First-principles data

MACE-MPA-0 (machine-learned potential) gives Ta2W2Ti (I4mm) an enthalpy of formation of -0.03 eV/atom.
DFT (PBEsol) gives Ba2Ca2ZnCdS6 (Amm2) an enthalpy of formation of -1.68 eV/atom.